Computed values

Crystal, Symmetry, Theory, Modulus of rigidity (G) [GPa], Young's modulus [GPa]
CuAlGeTe4, I-4, r2SCAN, 23, 56